Simulation summary

compound; case; method; remark; C_Q (e²qQ/h) of ¹⁷O [MHz]; electric field gradient asymmetry parameter
amorphous InGaZnO4 (cooled at 270 K/ps); "O atom (neighbours Zn at 1.91 Å (which has 4 O), Zn at 1.95 Å (3 O), Zn at 2.05 Å (4 O), In at 2.23 Å (5 O); 2.68 Å from the defect) at an O vacancy (charge 0; the missing O was bonded to 2 In, 1 Ga and 1 Zn; nearest metals Ga at 1.6 Å, In at 1.9 Å, Zn at 2.0 Å, In at 2.3 Å and In at 3.6 Å)"; LAK on r²SCAN geometries; "such values missed their lab check; a learned potential made the glass"; 2.48; 0.23